Calculated properties

## amorphous Ga-Zn oxide (Ga:Zn = 5:1), O atom (bonded to 2 Ga and 1 Zn; 3.62 Å from the defect) at interstitial H (charge -1; as a hydroxyl; nearest metals Zn at 2.4 Å, Ga at 2.4 Å, Ga at 2.9 Å, Ga at 3.1 Å and Ga at 3.6 Å)
r2SCAN meta-GGA results
remark: not checked against measurements; a learned potential made the glass; metals trap two of the electrons, and in HSE06 such forms are almost never as stable as charge +1; includes a lasting rearrangement of the glass; without the cell's charged background, about 0.2 eV higher per unit of positive charge; with the core hole its sign may differ
O 1s binding energy shift without final-state effects, relative to the O average in the defect-free film: -0.09 eV
initial-state oxygen 1s core-electron binding energy minus that of the same atom without the defect: -0.16 eV

## a-In–Ga–Zn–O with cation ratio In:Ga:Zn = 3:1:1, O atom (bonded to 1 In, 1 Ga and 2 Zn; 3.08 Å from the defect) at an O vacancy (charge +2; the missing O was bonded to 3 In and 1 Ga; nearest metals Ga at 2.1 Å, In at 2.5 Å, In at 2.5 Å, In at 2.7 Å and In at 3.3 Å)
r2SCAN meta-GGA results
remark: not checked against measurements; a learned potential made the glass; without the cell's charged background, about 0.2 eV higher per unit of positive charge; with the core hole its sign may differ
O 1s binding energy shift without final-state effects, relative to the O average in the defect-free film: 0.18 eV
initial-state oxygen 1s core-electron binding energy minus that of the same atom without the defect: 0.19 eV

## amorphous InGaZnO4 (cooled at 3 K/ps), O atom (bonded to 1 In, 1 Ga and 1 Zn; 3.59 Å from the defect) at an O vacancy (charge 0; the missing O was bonded to 3 In and 1 Zn; nearest metals Zn at 1.7 Å, In at 1.8 Å, In at 2.6 Å, In at 3.1 Å and In at 3.3 Å)
r2SCAN meta-GGA results
remark: not checked against measurements; a learned potential made the glass; with the core hole its sign may differ
O 1s binding energy shift without final-state effects, relative to the O average in the defect-free film: -0.24 eV
initial-state oxygen 1s core-electron binding energy minus that of the same atom without the defect: -0.20 eV

## a-In–Ga–Zn–O with cation ratio In:Ga:Zn = 4:2:3, O atom (bonded to 4 In; 3.72 Å from the defect) at an O vacancy holding one H (charge -1; as H on metal; the missing O was bonded to 2 In and 2 Zn; nearest metals Zn at 1.8 Å, Zn at 1.9 Å, In at 2.1 Å, In at 2.5 Å and Zn at 3.6 Å)
r2SCAN meta-GGA results
remark: not checked against measurements; a learned potential made the glass; it may ionize in a larger cell; metals trap two of the electrons, and in HSE06 such forms are almost never as stable as charge +1; without the cell's charged background, about 0.2 eV higher per unit of positive charge; with the core hole its sign may differ
O 1s binding energy shift without final-state effects, relative to the O average in the defect-free film: 0.38 eV
initial-state oxygen 1s core-electron binding energy minus that of the same atom without the defect: 0.13 eV

## a-In–Ga–Zn–O with cation ratio In:Ga:Zn = 2:1:1, O atom (bonded to 4 In; 2.77 Å from the defect) at an O vacancy (charge +2; the missing O was bonded to 1 In and 2 Ga; nearest metals Ga at 2.3 Å, In at 2.5 Å, Ga at 2.6 Å, In at 3.1 Å and In at 3.6 Å)
r2SCAN meta-GGA results
remark: not checked against measurements; a learned potential made the glass; without the cell's charged background, about 0.2 eV higher per unit of positive charge; with the core hole its sign may differ
O 1s binding energy shift without final-state effects, relative to the O average in the defect-free film: 0.03 eV
initial-state oxygen 1s core-electron binding energy minus that of the same atom without the defect: 0.08 eV

## amorphous In-Ga-Zn oxide (In:Ga:Zn = 10:1:1), O atom (bonded to 2 In and 1 Zn; to 3 In and 1 Zn without the defect; 2.72 Å from the defect) at an O vacancy (charge +2; the missing O was bonded to 3 In; nearest metals In at 2.4 Å, In at 2.6 Å, In at 2.9 Å, In at 2.9 Å and Zn at 3.2 Å)
r2SCAN meta-GGA results
remark: not checked against measurements; a learned potential made the glass; without the cell's charged background, about 0.2 eV higher per unit of positive charge; with the core hole its sign may differ
O 1s binding energy shift without final-state effects, relative to the O average in the defect-free film: 0.13 eV
initial-state oxygen 1s core-electron binding energy minus that of the same atom without the defect: -0.13 eV

## amorphous In-Ga-Zn oxide (In:Ga:Zn = 1:1:4), O atom (bonded to 1 In, 1 Ga and 2 Zn; 3.32 Å from the defect) at an O vacancy holding two H (charge +2; as one H on metal and a hydroxyl; the missing O was bonded to 1 In and 3 Zn; nearest metals Zn at 1.9 Å, Zn at 2.0 Å, Zn at 2.4 Å, In at 2.6 Å and Ga at 3.1 Å)
r2SCAN meta-GGA results
remark: not checked against measurements; a learned potential made the glass; without the cell's charged background, about 0.2 eV higher per unit of positive charge; with the core hole its sign may differ
O 1s binding energy shift without final-state effects, relative to the O average in the defect-free film: 0.93 eV
initial-state oxygen 1s core-electron binding energy minus that of the same atom without the defect: 0.23 eV

## amorphous In-Zn-O with In:Zn = 1:5, O atom (bonded to 1 In and 4 Zn; 2.87 Å from the defect) at interstitial H (charge +1; as a hydroxyl; nearest metals Zn at 2.4 Å, Zn at 2.4 Å, Zn at 2.4 Å, Zn at 2.5 Å and Zn at 2.5 Å)
r2SCAN meta-GGA results
remark: not checked against measurements; a learned potential made the glass; without the cell's charged background, about 0.2 eV higher per unit of positive charge; with the core hole its sign may differ
O 1s binding energy shift without final-state effects, relative to the O average in the defect-free film: 0.42 eV
initial-state oxygen 1s core-electron binding energy minus that of the same atom without the defect: -0.05 eV

## amorphous In-Ga-O with In:Ga = 3:1, O atom (bonded to 2 In and 1 Ga; 3.03 Å from the defect) at interstitial H (charge -1; as a hydroxyl; nearest metals In at 2.6 Å, In at 2.6 Å, In at 2.6 Å, In at 2.8 Å and In at 3.1 Å)
r2SCAN meta-GGA results
remark: not checked against measurements; a learned potential made the glass; it may ionize in a larger cell; metals trap two of the electrons, and in HSE06 such forms are almost never as stable as charge +1; includes a lasting rearrangement of the glass; without the cell's charged background, about 0.2 eV higher per unit of positive charge; with the core hole its sign may differ
O 1s binding energy shift without final-state effects, relative to the O average in the defect-free film: -0.52 eV
initial-state oxygen 1s core-electron binding energy minus that of the same atom without the defect: -0.05 eV

## Ga2O3 in the amorphous phase, O atom (bonded to 3 Ga; 3.19 Å from the defect) at an O vacancy (charge 0; the missing O was bonded to 3 Ga; nearest metals Ga at 1.7 Å, Ga at 1.9 Å, Ga at 3.1 Å, Ga at 3.2 Å and Ga at 3.7 Å)
r2SCAN meta-GGA results
remark: not checked against measurements; a learned potential made the glass; includes a lasting rearrangement of the glass; with the core hole its sign may differ
O 1s binding energy shift without final-state effects, relative to the O average in the defect-free film: -0.21 eV
initial-state oxygen 1s core-electron binding energy minus that of the same atom without the defect: 0.01 eV

## a-In–Ga–Zn–O with cation ratio In:Ga:Zn = 1:1:2, O atom (neighbours Ga at 1.85 Å (which has 4 O), Zn at 1.98 Å (3 O), Zn at 2.01 Å (4 O), Zn at 2.29 Å (4 O); 2.66 Å from the defect) at an O vacancy holding one H (charge -1; as H on metal; the missing O was bonded to 1 In and 2 Zn; nearest metals Zn at 1.6 Å, Zn at 1.9 Å, In at 2.0 Å, Zn at 3.0 Å and Zn at 3.1 Å)
r2SCAN meta-GGA results
remark: not checked against measurements; a learned potential made the glass; it may ionize in a larger cell; metals trap two of the electrons, and in HSE06 such forms are almost never as stable as charge +1; without the cell's charged background, about 0.2 eV higher per unit of positive charge; with the core hole its sign may differ
O 1s binding energy shift without final-state effects, relative to the O average in the defect-free film: -0.09 eV
initial-state oxygen 1s core-electron binding energy minus that of the same atom without the defect: -0.53 eV

## a-In–Ga–Zn–O with cation ratio In:Ga:Zn = 2:1:2, O atom (neighbours Ga at 1.80 Å (which has 4 O), In at 2.11 Å (5 O), In at 2.17 Å (5 O); 1.6 Å from the defect) at an O vacancy (charge +2; the missing O was bonded to 2 In, 1 Ga and 1 Zn; nearest metals Zn at 2.0 Å, Ga at 2.4 Å, In at 2.4 Å, In at 2.4 Å and Zn at 3.2 Å)
r2SCAN meta-GGA results
remark: not checked against measurements; a learned potential made the glass; includes a lasting rearrangement of the glass; without the cell's charged background, about 0.2 eV higher per unit of positive charge; with the core hole its sign may differ
O 1s binding energy shift without final-state effects, relative to the O average in the defect-free film: 0.67 eV
initial-state oxygen 1s core-electron binding energy minus that of the same atom without the defect: 0.98 eV

## amorphous In-Ga oxide (In:Ga = 1:1), O atom (bonded to 2 In and 1 Ga; 3.18 Å from the defect) at interstitial H (charge -1; as a hydroxyl; nearest metals In at 2.4 Å, Ga at 2.5 Å, In at 2.5 Å, In at 2.7 Å and Ga at 3.0 Å)
r2SCAN meta-GGA results
remark: not checked against measurements; a learned potential made the glass; metals trap two of the electrons, and in HSE06 such forms are almost never as stable as charge +1; includes a lasting rearrangement of the glass; without the cell's charged background, about 0.2 eV higher per unit of positive charge; with the core hole its sign may differ
O 1s binding energy shift without final-state effects, relative to the O average in the defect-free film: -0.61 eV
initial-state oxygen 1s core-electron binding energy minus that of the same atom without the defect: -0.43 eV

## amorphous In-Zn-O with In:Zn = 1:2, O atom (bonded to 2 In and 2 Zn; 3.63 Å from the defect) at an O vacancy holding two H (charge +2; as one H on metal and a hydroxyl; the missing O was bonded to 2 In and 2 Zn; nearest metals Zn at 1.9 Å, In at 2.0 Å, In at 2.3 Å, Zn at 3.0 Å and Zn at 3.5 Å)
r2SCAN meta-GGA results
remark: not checked against measurements; a learned potential made the glass; without the cell's charged background, about 0.2 eV higher per unit of positive charge; with the core hole its sign may differ
O 1s binding energy shift without final-state effects, relative to the O average in the defect-free film: 0.19 eV
initial-state oxygen 1s core-electron binding energy minus that of the same atom without the defect: 0.04 eV

## amorphous In-Ga-O with In:Ga = 2:1, O atom (bonded to 2 In and 1 Ga; to 3 In and 1 Ga without the defect; 2.78 Å from the defect) at an O vacancy holding one H (charge -1; as H on metal; the missing O was bonded to 3 In and 1 Ga; nearest metals In at 1.7 Å, Ga at 2.2 Å, In at 2.2 Å, Ga at 2.5 Å and Ga at 3.5 Å)
r2SCAN meta-GGA results
remark: not checked against measurements; a learned potential made the glass; metals trap two of the electrons, and in HSE06 such forms are almost never as stable as charge +1; without the cell's charged background, about 0.2 eV higher per unit of positive charge; with the core hole its sign may differ
O 1s binding energy shift without final-state effects, relative to the O average in the defect-free film: 0.03 eV
initial-state oxygen 1s core-electron binding energy minus that of the same atom without the defect: -0.36 eV

## amorphous Ga-Zn oxide (Ga:Zn = 2:1), O atom (bonded to 2 Ga and 1 Zn; 3.84 Å from the defect) at an O vacancy (charge 0; the missing O was bonded to 3 Ga; nearest metals Ga at 1.4 Å, Ga at 1.6 Å, Ga at 2.3 Å, Ga at 3.4 Å and Zn at 3.4 Å)
r2SCAN meta-GGA results
remark: not checked against measurements; a learned potential made the glass; with the core hole its sign may differ
O 1s binding energy shift without final-state effects, relative to the O average in the defect-free film: -0.50 eV
initial-state oxygen 1s core-electron binding energy minus that of the same atom without the defect: -0.07 eV

## a-In–Ga–Zn–O with cation ratio In:Ga:Zn = 1:2:1, O atom (bonded to 2 Ga and 1 Zn; 3.95 Å from the defect) at interstitial H (charge -1; as a hydroxyl; nearest metals Ga at 2.4 Å, Zn at 2.5 Å, Zn at 2.5 Å, In at 2.6 Å and Ga at 2.8 Å)
r2SCAN meta-GGA results
remark: not checked against measurements; a learned potential made the glass; metals trap two of the electrons, and in HSE06 such forms are almost never as stable as charge +1; without the cell's charged background, about 0.2 eV higher per unit of positive charge; with the core hole its sign may differ
O 1s binding energy shift without final-state effects, relative to the O average in the defect-free film: 0.03 eV
initial-state oxygen 1s core-electron binding energy minus that of the same atom without the defect: -0.07 eV

## a-In–Ga–Zn–O with cation ratio In:Ga:Zn = 2:1:3, O atom (bonded to 2 In and 2 Zn; 3.36 Å from the defect) at an O vacancy holding one H (charge -1; as H on metal; the missing O was bonded to 2 In and 2 Zn; nearest metals Zn at 1.9 Å, In at 1.9 Å, Zn at 2.3 Å, In at 2.6 Å and Zn at 3.7 Å)
r2SCAN meta-GGA results
remark: not checked against measurements; a learned potential made the glass; it may ionize in a larger cell; metals trap two of the electrons, and in HSE06 such forms are almost never as stable as charge +1; without the cell's charged background, about 0.2 eV higher per unit of positive charge; with the core hole its sign may differ
O 1s binding energy shift without final-state effects, relative to the O average in the defect-free film: -0.57 eV
initial-state oxygen 1s core-electron binding energy minus that of the same atom without the defect: -0.09 eV

## a-In–Ga–Zn–O with cation ratio In:Ga:Zn = 1:3:6, O atom (neighbours Ga at 1.92 Å (which has 4 O), Zn at 1.99 Å (4 O), Zn at 2.01 Å (4 O), Zn at 2.07 Å (4 O); 2.55 Å from the defect) at an O vacancy (charge +2; the missing O was bonded to 4 Zn; nearest metals Zn at 2.2 Å, Zn at 2.3 Å, Zn at 2.5 Å, Zn at 2.6 Å and Zn at 2.7 Å)
r2SCAN meta-GGA results
remark: not checked against measurements; a learned potential made the glass; without the cell's charged background, about 0.2 eV higher per unit of positive charge; with the core hole its sign may differ
O 1s binding energy shift without final-state effects, relative to the O average in the defect-free film: 0.72 eV
initial-state oxygen 1s core-electron binding energy minus that of the same atom without the defect: 0.93 eV

## a-In–Ga–Zn–O with cation ratio In:Ga:Zn = 2:2:1, O atom (bonded to 2 In and 1 Ga; 2.51 Å from the defect) at interstitial H (charge -1; as H on metal; nearest metals In at 1.9 Å, In at 2.0 Å, Ga at 2.8 Å, Ga at 3.0 Å and In at 3.3 Å)
r2SCAN meta-GGA results
remark: not checked against measurements; a learned potential made the glass; usually not the lowest form at this charge; without the cell's charged background, about 0.2 eV higher per unit of positive charge; with the core hole its sign may differ
O 1s binding energy shift without final-state effects, relative to the O average in the defect-free film: -0.64 eV
initial-state oxygen 1s core-electron binding energy minus that of the same atom without the defect: -0.21 eV